Computed values

r2SCAN-D4/SMD//B3LYP-D4 with 12 explicit outer waters run on aqueous-phase reaction C₃H₆O₃ = C₃H₅O₃⁻ + H⁺, ligand, in any protonation state: L-lactate (remark: the method's mean absolute error on like measurements is 2.0 log units) finished: pK_a at 25 °C = 1.0
scalar-relativistic CCSD(T) run on an isolated pair of neutral Ti and Zr atoms, lowest electronic state found, relative to the separate atoms (remark: not checked against measurements) finished: interaction energy ΔE_int at 0.35 Å = 4174.4 eV, interaction energy ΔE_int at 0.4 Å = 2873.5 eV, interaction energy ΔE_int at 0.45 Å = 2053.3 eV, interaction energy ΔE_int at 0.5 Å = 1512.6 eV, interaction energy ΔE_int at 0.6 Å = 867.2 eV, interaction energy ΔE_int at 0.7 Å = 519.2 eV
transition-state theory on PBEsol with r2SCAN+rVV10's prefactor run on a single Rh adatom on Mo(110) (remark: the same calculation in r2SCAN+rVV10 missed its lab check on barriers) finished: adatom hop rate per path along the easy diffusion direction at 25 °C = 8.8 s⁻¹, adatom hop rate per path along the easy diffusion direction at 100 °C = 1600 s⁻¹, adatom hop rate per path along the easy diffusion direction at 250 °C = 630000 s⁻¹, adatom hop rate per path along the easy diffusion direction at 400 °C = 1.7e+07 s⁻¹
HSE06 + one-dimensional multiphonon theory run on germanium, Au at a substitutional site (AuGe), net magnetization 1 μB (q = 0), 0 μB (q = -1) (remark: the spin is unsure; from an extrapolated curve; other routes probably dominate; such values missed their lab check badly, and real capture can be far faster) finished: electron capture cross section by direct multiphonon emission at room temperature for the defect in charge state 0 = 9.6e-22 cm², electron capture cross section by direct multiphonon emission at 450 K for the defect in charge state 0 = 3.6e-20 cm², direct multiphonon rate coefficient for electron capture at room temperature into the defect with initial charge q = 0 = 2.4e-14 cm³/s, E_a of the electron capture cross section around 300 K, defect initially in charge state 0 = 0.27 eV
LAK on r2SCAN geometries run on amorphous Ga-Zn-O with Ga:Zn = 1:1, Ga atom (neighbours O at 1.81, 1.84, 1.85 and 1.86 Å; nearest metal Ga at 3.05 Å; 4.64 Å from the defect) at an O vacancy (charge +1; the missing O was bonded to 2 Ga and 1 Zn; nearest metals Zn at 1.5 Å, Ga at 1.8 Å, Ga at 3.0 Å, Ga at 3.1 Å and Ga at 3.3 Å) (remark: not checked against measurements; a learned potential made the glass; the isotropic part lacks core polarization; this form is never the stable one in HSE06) finished: Fermi contact term of the ⁶⁹Ga nucleus = 23.1 MHz, ⁶⁹Ga principal HFCC (smallest in magnitude) = 21.6 MHz, principal value of A(⁶⁹Ga) with the second-largest magnitude = 21.9 MHz, largest-magnitude ⁶⁹Ga A-tensor principal component = 25.7 MHz
r2SCAN run on wurtzite beryllium monoxide, C substituting for O (CO) (remark: the spin is unsure) finished: N_unpaired (q = +6) = 0.0, N_unpaired (q = +4) = 0.0, N_unpaired (q = +3) = 1, N_unpaired (q = +2) = 0.0, N_unpaired (q = +1) = 3, N_unpaired (q = 0) = 2
r2SCAN+rVV10 run on tetragonal (P42/nmc) HfO2 with Ce on 3.12% of the cation sites, stress-free, one quasi-random Hf31CeO64 cell finished: effective coordination number of Ce = 7.6, average bond distance of Ce to its bonded neighbors = 2.287 Å, effective coordination number of Hf = 6.6, average bond distance of Hf to its bonded neighbors = 2.141 Å, effective coordination number of O = 3.3, average bond distance of O to its bonded neighbors = 2.145 Å
LAK on r2SCAN geometries run on amorphous In-Ga-Zn oxide (In:Ga:Zn = 1:2:1), O atom (bonded to 1 In, 2 Ga and 1 Zn; 2.64 Å from the defect) at interstitial H (charge +1; as a hydroxyl; nearest metals Ga at 2.4 Å, Ga at 2.4 Å, Zn at 2.4 Å, Ga at 2.7 Å and Zn at 2.9 Å) (remark: such values missed their lab check; a learned potential made the glass) finished: C_Q(¹⁷O) = -3.32 MHz